Simulation summary

Calculations on ordered In0.5Ga0.5N (space group P3m1, No. 156) with DFT (LDA) yield a formation energy of -0.39 eV/atom.
Calculations on Nb5C2Ge2Sn (space group R3m, No. 160) with rSCAN (remark: doubtful: it includes the strain energy of another functional's geometry) yield a formation energy of 0.20 eV/atom.
With DFT-PBE, we obtain for Ir2B3C (space group Pmn21) a formation energy of 0.11 eV/atom.
With PET-OMat-S (machine-learned potential), we obtain for ScSbSeTe2 (space group Cm, No. 8) a formation energy of -0.72 eV/atom.
Calculations on TiNbC2 (space group R-3m) with DFT-PBEsol yield a formation energy of -0.81 eV/atom.
With r2SCAN+SOC, we obtain for La2Mg17 (space group R-3m) (remark: doubtful: it includes the strain energy of another functional's geometry) a formation energy of -0.09 eV/atom.
With PET-OMat-S (machine-learned potential), we obtain for Co3Pt2Mn (space group P4/mmm) a formation energy of -0.04 eV/atom.
Calculations on InCoNi (space group P3m1, No. 156) with SevenNet-0 (machine-learned potential) yield a formation energy of 0.06 eV/atom.
With DFT-PBEsol, we obtain for NiPd5Ge3 (space group Amm2, No. 38) a formation energy of -0.54 eV/atom.
With WC, we obtain for CuNi3Co4 (space group Pmmm, No. 47) (remark: doubtful: it includes the strain energy of another functional's geometry) a formation energy of 0.08 eV/atom.
Calculations on CoNbSi (space group P-62m, No. 189) with DFT (LDA) (remark: doubtful: it includes the strain energy of another functional's geometry) yield a formation energy of -0.72 eV/atom.
Calculations on SnNbTe4 (space group P3m1, No. 156) with SevenNet-0 (machine-learned potential) (remark: doubtful: it includes the strain energy of another functional's geometry) yield a formation energy of -0.28 eV/atom.
With DFT-r2SCAN, we obtain for SnBi2NiO6 (space group R3, No. 146) (remark: doubtful: it includes the strain energy of another functional's geometry) a formation energy of -1.46 eV/atom.
Calculations on Au2Pt (space group Cmcm, No. 63) with DFT-PBE yield a formation energy of 0.04 eV/atom.
With rVV10, we obtain for spinel Rh2CuS4 (space group Fd-3m, No. 227) (remark: doubtful: it includes the strain energy of another functional's geometry) a formation energy of -0.55 eV/atom.
With DFT-r2SCAN, we obtain for MoCr3N2 (space group Imm2, No. 44) (remark: doubtful: it includes the strain energy of another functional's geometry) a formation energy of -0.20 eV/atom.
Calculations on a sheet of TiReS4 with DFT-PBE yield a formation energy of -0.88 eV/atom.
Calculations on TiWCo6 (space group P-6m2) with DFT-PBE yield a formation energy of -0.18 eV/atom.
Calculations on Al3Ga5P4As4 (space group Cm, No. 8) with SevenNet-l3i5+D3(BJ) (machine-learned potential) yield a formation energy of -0.42 eV/atom.
With DFT-PBEsol, we obtain for WMoCo6 (space group P-6m2) a formation energy of -0.12 eV/atom.
With DFT-PBEsol, we obtain for CoVSi (space group Pnma, No. 62) a formation energy of -0.65 eV/atom.
Calculations on In2HgS4 (space group P-42m, No. 111) with DFT (LDA) (remark: doubtful: it includes the strain energy of another functional's geometry) yield a formation energy of -0.58 eV/atom.
With DFT (LDA), we obtain for Ga2NP (space group P-6m2) a formation energy of 0.24 eV/atom.
Calculations on Ge2BiGaTe5 (space group P3m1, No. 156) with rev-vdW-DF2 yield a formation energy of -0.14 eV/atom.